Computed values

Calculations on the (100) surface of Ni3Cu2Ga (Cmmm) (5.5 Å film) with LDA (remark: doubtful: it includes the strain energy of another functional's geometry) yield a surface energy of 2.56 J/m².

With MACE-MPA-0 (machine-learned potential), we obtain for the (100) face of Co3NiSiGe (Pmn21, orthorhombic) (7.4 Å slab) a surface energy of 2.00 J/m².

Calculations on the (100) surface of TiCoPtGa (I-4m2) (7.7 Å film) with LDA (remark: doubtful: it includes the strain energy of another functional's geometry) yield a surface energy of 2.66 J/m².

With r²SCAN, we obtain for the (100) face of PtNi8 (I4/mmm, tetragonal) (11.2 Å slab) a surface energy of 2.36 J/m².

Calculations on the (110) surface of KNaPdSe2 (Cmc21) (14.3 Å film) with PET-OMAD-S (machine-learned potential) yield a surface energy of 0.79 J/m².

With r²SCAN, we obtain for the (10-10) face of IrRh2NiAl4 (R-3m, rhombohedral) (4.8 Å slab) a surface energy of 2.19 J/m².

With PET-OMat-S (machine-learned potential), we obtain for the (101) surface of Y4ZnAl (P4/mmm) (10.1 Å film) a surface energy of 1.13 J/m².

Calculations on the (11-20) surface of ilmenite-type ZnSnO3 (R-3) (8.0 Å film) with LDA (remark: doubtful: it includes the strain energy of another functional's geometry) yield a surface energy of 1.42 J/m².

Calculations on the (110) surface of Ti3Cu (P4/mmm) (4.0 Å film) with PET-OMat-S (machine-learned potential) yield a surface energy of 1.57 J/m².

With MS-PBEl, we obtain for the (110) face of Ca2Pd3 (Cmce, orthorhombic) (4.7 Å slab) (remark: doubtful: it includes the strain energy of another functional's geometry) a surface energy of 1.13 J/m².

With MS-PBEl, we obtain for the (100) face of BaTiPt (P4/nmm, tetragonal) (11.3 Å slab) (remark: doubtful: it includes the strain energy of another functional's geometry) a surface energy of 0.96 J/m².

With vdW-DF2, we obtain for the (100) face of CuAl2AsSe2 (I-4m2, tetragonal) (9.9 Å slab) (remark: doubtful: it includes the strain energy of another functional's geometry) a surface energy of 0.61 J/m².

With r²SCAN, we obtain for the (100) face of NbRuAu (Cmcm, orthorhombic) (7.6 Å slab) a surface energy of 2.16 J/m².

With r²SCAN, we obtain for the (110) face of SrCaAuAl (Amm2, orthorhombic) (7.8 Å slab) a surface energy of 0.65 J/m².

Calculations on the (0001) face of V3C2 (R-3c, rhombohedral) (9.1 Å slab) with GGA-PBEsol yield a surface energy of 3.78 J/m².

Calculations on the (001) face of Cu8Sn (I4/mmm, tetragonal) (5.6 Å slab) with PET-OMAD-S (machine-learned potential) yield a surface energy of 1.50 J/m².

Calculations on the (001) face of CsAuTe (Pmma, orthorhombic) (21.8 Å slab) with r²SCAN yield a surface energy of 0.10 J/m².

Calculations on the (10-10) surface of MgCd2Zn3S6 (P31m) (11.7 Å film) with MACE-MPA-0 (machine-learned potential) yield a surface energy of 0.29 J/m².

With GGA-PBEsol, we obtain for the (11-20) face of Mg2Cd3S3Te2 (R3m, rhombohedral) (8.5 Å slab) a surface energy of 0.31 J/m².

Calculations on the (110) surface of VIrAl2 (Fm-3m) (8.5 Å film) with GGA-PBEsol yield a surface energy of 2.12 J/m².

Calculations on the (11-20) face of KTiS2 (R3m, rhombohedral) (3.5 Å slab) with TM (remark: doubtful: it includes the strain energy of another functional's geometry) yield a surface energy of 0.40 J/m².

With HSE, we obtain for the (001) face of ZrNbO4 (C2/m, monoclinic) (12.8 Å slab) (remark: doubtful: it includes the strain energy of another functional's geometry) a surface energy of 0.89 J/m².

With GGA-PBEsol, we obtain for the (100) surface of ZnSb2 (P43212) (8.9 Å film) a surface energy of 0.48 J/m².

With SevenNet-l3i5 (machine-learned potential), we obtain for the (100) surface of CuAl11 (C2/m) (21.7 Å film) a surface energy of 0.59 J/m².